First-principles data

Calculations on the etch step (*O)2SiF2 + CF3(g) → (*O)SiF2(CF3) + *O• (CF3• breaking the Si-O back bond, from the Si side) on (0001) surface of α-quartz SiO$_{2}$ with 9.7 F per nm² (surface unit cell of 1.44 nm²) with rev-vdW-DF2//r²SCAN+rVV10 (remark: r2SCAN+rVV10 missed its lab check on barriers; semilocal DFT tends to lower or remove radicals' barriers) yield an activation energy from the adsorbed state of 2.56 eV, an apparent activation barrier relative to the separated reactants of 2.45 eV, a backward reaction barrier of 0.03 eV and a largest cumulative energy rise between any state and a later one on the reaction pathway of 2.56 eV.